DFT results

Calculations on free carriers (electrons) in orthorhombic perovskite BaPbO$_{3}$ with HSE06 + SOC yield a Seebeck coefficient at 900 K (doping 1e+18 per cm³) of -111 μV/K.
Calculations on a C$_{O}$ center in Al$_{17}$O$_{21}$N$_{3}$ (P1) (1a site at x = 0.15, y = 0.9, z = 0.17, growth conditions giving the lowest defect formation energy) with r2SCAN with HSE06 band edges (remark: further charges may be stable) yield a formation energy with Fermi level at valence band top (charge +2) of 1.74 eV.